Computed values

ordered Mo₀.₂₅W₀.₇₅S₀.₅Se₁.₅, isolated sheet, +1% biaxial strain in its plane; r2SCAN+rVV10 (remark: doubtful); electron affinity: 4.16 eV
InScSTe₂, isolated sheet, +2% biaxial strain in its plane; DFT (LDA) (remark: doubtful); electron affinity: 4.95 eV
MoSeTe, isolated sheet, -0.75% uniaxial strain in its plane, at right angles to a shortest lattice vector; rSCAN (remark: doubtful); electron affinity: 4.43 eV
HfZrS4, sheet; optB88-vdW; electron affinity: 5.54 eV
Sn3Se4S2, sheet, +2% uniaxial strain in its plane, at right angles to a shortest lattice vector; DFT (PBE); electron affinity: 5.38 eV
Mg2SnSe6Te, sheet; PBE+D3(BJ); electron affinity: 4.57 eV
CuInSe2, sheet, on the lattice of CuInTe2; HSEsol; electron affinity: 4.49 eV
ordered SiAs₀.₅P₀.₅, isolated sheet, -2% biaxial strain in its plane; DFT (PBE); electron affinity: 3.72 eV
Bi₂Te₂Se, isolated sheet, +2% biaxial strain in its plane; r2SCAN+D3(BJ); electron affinity: 4.80 eV
In₃Se₂S, isolated sheet, +0.5% biaxial strain in its plane; PBEsol+D3(BJ) (remark: doubtful); electron affinity: 4.51 eV
TiZr₂S₆, isolated sheet, -1.2% uniaxial strain in its plane, at right angles to a shortest lattice vector; DFT (r2SCAN); electron affinity: 5.59 eV
tungsten(IV) telluride, isolated sheet; DFT (PBEsol); electron affinity: 3.51 eV